Computed values

Within OFR2, neutral V_Ga (site 4 of 4) in Ga4AlAsSb4 (Cm, no. 8) (30 atoms per supercell, pure elements as reference) (remark: doubtful: it includes the strain energy of another functional's geometry) is found to have an E_f of 2.53 eV.
As substituting for O in ZrSiO4 (I41/amd) (1 in 32) was studied in MS0 (remark: doubtful: it includes the strain energy of another functional's geometry), where its substitution energy equals 9.37 eV.
Neutral V_Te (site 3 of 8) in Hg10SSeTe8 (P1, no. 1) (40 atoms/cell) was studied in r²SCAN, where its average nearest-neighbor outward relaxation at the defect site equals -0.442 Å and its largest displacement magnitude among host-lattice atoms equals 3.132 Å.
Si_Ga in YCu3Ga2 (P63/mmc, no. 194) (site fraction 1/12) was studied in r²SCAN, where its lattice parameter a equals 4.094 Å, its unit-cell parameter c equals 13.18 Å, its average of the 10 shortest interatomic distances from the doping site equals 2.660 Å and its change in average atomic volume equals -0.511 %.
ZrMnGe (Pnma, no. 62) was studied in rev-vdW-DF2, where its computed band gap equals 0.00 eV.
Within LDA+SOC, neutral Sc_Al in YSc2Al (P4/mmm, no. 123) (32 atoms per supercell, pure elements as reference) is found to have an E_f of 1.68 eV.
a Ta2NbGa2(100) slab (P4/mbm, no. 127) (10.3 Å slab) was studied in WC, where its vacuum work function equals 4.15 eV.
ordered Cd0.2Hg0.8Te (Imm2, no. 44) was studied in SevenNet-l3i5+D3(BJ) (machine-learned potential), where its formation energy from the elements equals -0.16 eV per atom.
Within r²SCAN, a SrNbO3(11-20) slab (R-3c, no. 167) (8.5 Å slab) is found to have a surface energy per unit area of 1.45 J m⁻².
The (11-20) surface of CsAuF6 (R-3m) (4.0 Å film) was studied in HSE12, where its electron affinity χ equals 5.46 eV.
a SrAgO2(110) slab (C2/m, no. 12) (14.3 Å slab) was studied in r2SCAN+rVV10, where its surface energy per unit area equals 1.63 J m⁻².
K5LiSbAs (R3m, no. 160) was studied in WC, where its computed band gap equals 0.53 eV.
Within r²SCAN, ordered Mg0.5Zn0.5O (P-4m2, no. 115) is found to have a formation energy from the elements of -2.23 eV per atom.
Within BLYP+D3(BJ), neutral V_Al in MgAl2GeN4 (I-42m, no. 121) (40 atoms/cell) is found to have a net spin magnetization integrated over the cell of 3 μB and a max. atomic spin moment m_s of 0.627 μB.
a Ni4Zn3Ge(100) slab (I4/mmm, no. 139) (7.7 Å slab) was studied in PBEsol, where its vacuum work function equals 4.73 eV.
Within r2SCAN+SOC, an Ag3Te2(001) slab (P-421m, no. 113) (15.4 Å slab) is found to have a vacuum work function of 5.17 eV.
TaNbCo (Fmmm) was studied in r²SCAN, where its mean density of states in a window of roughly ±0.4 eV centred on E_F equals 0.903 states/eV per atom.
Within PBEsol, a SrGaN(100) slab (P4/nmm, no. 129) (5.7 Å slab) is found to have an electron affinity χ of 3.42 eV.
Sb_Bi in NiPtBi2O8 (P2/m, no. 10) (site fraction 1/4) was studied in PBEsol, where its mean density of states in a window of roughly ±0.4 eV centred on E_F equals 0.340 states/eV per atom, its DOS spin polarization near E_F equals -7.69 %, its net spin magnetization integrated over the cell equals 2.572 μB and its max. atomic spin moment m_s equals 0.961 μB.
Within HISS, K_Ba in Ba3Nb4O12 (Im-3m, no. 229) (site fraction 1/6) is found to have a mean density of states in a window of roughly ±0.4 eV centred on E_F of 0.139 states/eV per atom.
The (11-20) surface of MgY2GeO6 (R-3) (5.4 Å film) was studied in r²SCAN, where its ionization potential equals 6.47 eV.
Within PBEsol, La2Co2GeSi (P4mm, no. 99) is found to have a max. atomic spin moment m_s of 0.405 μB.
Within HSE06, Ni_Au (14-fold site) in CaY2Au3 (P4/mmm, no. 123) (site fraction 1/12) is found to have a substitution energy of 1.32 eV.
W2VMoS2Te5Se (P1, no. 1) was studied in r2SCAN+D3(BJ), where its average volume per atom equals 23.2 Å3/atom.